[r2SCAN] La2O2Te [I4/mmm]: bulk modulus B0 = 72 GPa
[r2SCAN+U with the gap of HSE06, with independent particles] Ni3(AsO4)2 [Cmce]: film k at 193 nm = 0.66, optical constant n of the film at a wavelength of 193 nm = 2.16
[r2SCAN] Pd7Ge [Fm-3m]: enthalpy of formation = -0.18 eV per atom
[r2SCAN] LiSc3S4 [Cmmm]: ρph(300 K) along the best-conducting direction (r2SCAN) = 27.63 μΩ·cm, resistivity ratio of the least conductive to the most conductive direction at the r2SCAN level = 1.25, phonon contribution to the resistivity at 77 K (Ziman formula, r2SCAN meta-GGA) = 3.83 μΩ·cm, r2SCAN phonon-limited TCR at room temperature = 0.377 % per K, electron transport lifetime τtr at room temperature (Drude model, r2SCAN) = 8.4 fs, plasma energy ħω_p (r2SCAN) = 4.36 eV
[r2SCAN] CdGaSbS [Pmn2_1]: calculated bandgap energy = 0.64 eV
[r2SCAN] Pr3Co13B2 [P6/mmm], (11-23) facet: surface energy γ = 1.78 J/m^2
[r2SCAN] ZrGeTe3 [Pnma]: volume = 33.6 Å^3/atom
[Boltzmann equation in r2SCAN+U] MgV5O10 [P1]: relative contribution of phonon coherences to the lattice thermal conductivity at room temperature (BTE, r2SCAN+U) = 19.51 %, mean phonon Γ/ω (r2SCAN+U, 300 K) = 4.2 %
[r2SCAN] Fe5Co2 [R-3m]: energy width of the hyperbolic regime = 0.00 eV, C* = 1, CIELAB lightness = 77, CIELAB a* = 1, b* = 1, lowest of the three principal plasma energies = 6.09 eV
[r2SCAN+U] K2Cu(CO3)2 [Fdd2]: maximum local magnetic moment = 0.69 μB, spontaneous magnetization = 0.08 T, min(E_non-FM) − EFM = 1 meV per magnetic atom
[Boltzmann equation in r2SCAN] Rb2PdO2 [Immm]: Wigner coherence term as a fraction of the total lattice thermal conductivity at room temperature (r2SCAN, Boltzmann transport) = 3.60 %, highest-to-lowest directional ratio of lattice thermal conductivity κl at room temperature obtained by solving the BTE with r2SCAN force constants = 10.05, κ_lat along the lowest-conductivity axis (T = 300 K, BTE, r²SCAN) = 1.17 W/m-K, average relative linewidth ⟨Γ/ω⟩ at room temperature from the r2SCAN phonon Boltzmann equation = 3.03 %, r²SCAN-calculated mean κph at room temperature = 5.06 W/m-K
[r2SCAN] YSn2 [Cmcm], (131) surface: E_vac − EF = 3.85 eV